Computed values

r2SCAN+rVV10 gives Fd-3m C(110) on F-43m InAs(110) a work of separation per unit area of 2.02 J/m2 and an interface dipole Δ of 1.68 eV.
r2SCAN gives 197Au Mössbauer spectroscopy of Rb₂Au₂Pb (C2/c, #15) an electric quadrupole splitting at the gold nucleus of 2.81 mm/s, an EFG Vzz (Au) of 25.3 ×10²¹ V/m² and an asymmetry parameter of the electric field gradient at Au of 0.53.
HSE06 + spin-orbit coupling gives holes in Ti₂Pt₂InSb (I4̄2d, #122) a thermopower S with 1e+18 carriers/cm³ at 600 K of 721 μV K⁻¹, a thermopower S with 1e+19 carriers/cm³ at 600 K of 523 μV K⁻¹, a thermopower S with 1e+20 carriers/cm³ at 600 K of 326 μV K⁻¹ and a thermopower S with 1e+21 carriers/cm³ at 600 K of 140 μV K⁻¹.
r2SCAN + spin-orbit coupling gives Fe3Rh3Si2 (R3m) a MCA constant of 0.19 MJ/m³, an E_MAE of 0.039 meV per magnetic atom, an anisotropy field of 0.38 T, a dimensionless magnetic hardness (κ) of 0.40 and an upper bound on (BH)_max of 256 kJ/m³.
HSE06 gives a Fe dopant on a Ga site in CuAu-I ordered In₀.₅Ga₀.₅As (P4̄m2, #115) an acceptor ionization energy (0/-) of 0.27 eV and a (0/-) charge transition level below the CBM of 0.44 eV.
r2SCAN + spin-orbit coupling gives Nb₆VCr (I4/mmm, #139) an orbital contribution to the V magnetic moment with spins oriented along the a axis of -0.050 Bohr magnetons.
r2SCAN gives Sr3Pd4Si4 (Immm) a visible light transmittance of a 10 nm film of 42 %.
r2SCAN predicts that La₂Fe₂Al (Cmmm, #65) has a critical temperature for antiferromagnetic order of 561 K, a magnetic transition temperature from mean-field theory (MFT) of 1170 K and a Curie-Weiss temperature θCW of 1100 K.
r2SCAN gives HgZnO2 (R-3m) an EFG Vzz (Hg) of -76.0 ×10²¹ V/m², an asymmetry parameter of the electric field gradient at Hg of 0.00, a Hg quadrupolar coupling constant CQ (absolute value) of 711 MHz and a highest pure quadrupole resonance frequency of mercury of 355 MHz.
r2SCAN+rVV10 and r2SCAN predicts that ordered In₀.₇₅Al₀.₂₅Sb (I4̄2m, #121) has a hole polaron effective mass of 0.33 m₀.
DD-RSH-CAM predicts that a H interstitial in β-LiAsSe₂ has a (+/-) charge transition level above the VBM of 1.09 eV and a (+/-) charge transition level below the CBM of 0.31 eV.
r2SCAN with HSE06 band edges gives a C dopant on an O site in Ti₃O₃N₂ (Cmcm, #63) (equilibrated with the material's decomposition phases, lattice site 4c (0, 0.75, 0.25)) (remark: further charges may be stable) a defect formation energy of the +4 charge state for EF at the valence band edge of -3.19 eV.
r2SCAN gives VFeNiPt (I-4m2) an EFG Vzz (Pt) of -0.36 ×10²¹ V/m² and an asymmetry parameter of the electric field gradient at Pt of 0.00.
r2SCAN gives SrRuIr₂Ga₄ (R3̄m, #166) an EFG Vzz (Ir) of -1.11 ×10²¹ V/m², an asymmetry parameter of the electric field gradient at Ir of 0.00, an Ir quadrupolar coupling constant CQ (absolute value) of 22.0 MHz and a highest pure quadrupole resonance frequency of iridium of 11.0 MHz.
r2SCAN+rVV10 shifted to the HSE06 gap predicts that ZnInF₃ (Cmcm, #63) has a static refractive index n(0) of 4.40 and a refractive index at 589 nm of 1.30.
r2SCAN predicts that Cs₂MnSe₂ (Ibam, #72) has a magnetic transition temperature from mean-field theory (MFT) of 490 K.
r2SCAN gives Ti5AuZn4 (Pmmm) a Ti 3d partial density of states at the Fermi level per eV per Ti atom of 0.79, an Au 5d partial density of states at the Fermi level per eV per Au atom of 0.11 and a Zn 3d partial density of states at the Fermi level per eV per Zn atom of 0.014.
r2SCAN predicts that AuScSnS₃ (Cmcm, #63) has an EFG Vzz (Au) of -41.9 ×10²¹ V/m², an asymmetry parameter of the electric field gradient at Au of 0.03, an Au quadrupolar coupling constant CQ (absolute value) of 555 MHz and a highest pure quadrupole resonance frequency of gold of 277 MHz.
r2SCAN+U+rVV10 predicts that Mn(SO4)2 (P-1) has a K/G of 1.30, a vl of 5.03 km s⁻¹, a shear sound velocity of 3.10 km s⁻¹, a Debye sound velocity vD of 3.42 km s⁻¹, a TD of 449 K and a minimal lattice thermal conductivity (k_min) of 1.2 W m⁻¹ K⁻¹.
r2SCAN predicts that Pd₄AuSn (C2/m, #12) has an EFG Vzz (Au) of 12.6 ×10²¹ V/m², an asymmetry parameter of the electric field gradient at Au of 0.43, an Au quadrupolar coupling constant CQ (absolute value) of 167 MHz and a highest pure quadrupole resonance frequency of gold of 86.2 MHz.
r2SCAN gives 197Au Mössbauer spectroscopy of La₄AuAl₃ (P4/mmm, #123) an electric quadrupole splitting at the gold nucleus of -0.44 mm/s, an EFG Vzz (Au) of -4.19 ×10²¹ V/m² and an asymmetry parameter of the electric field gradient at Au of 0.00.
r2SCAN gives Ru₆Al₅As (Immm, #71) a lowest bare plasma energy over all polarisations of 5.08 eV, an energy of the lowest plasmon mode of 23.19 eV and a width of the photon-energy range with hyperbolic dispersion of 0.00 eV.
r2SCAN gives a neutral Ge vacancy defect in Heusler Rh₂MnGe (Fm3̄m, #225) (Ge-rich regime) (remark: ends as Mn on Ge's site beside a vacancy of Mn) a ΔM_tot of -3.6 Bohr magnetons.
r2SCAN predicts that YPt₆B₂ (P6/mmm, #191) has a B quadrupolar coupling constant CQ (absolute value) of 0.114 MHz and a highest pure quadrupole resonance frequency of boron of 0.057 MHz.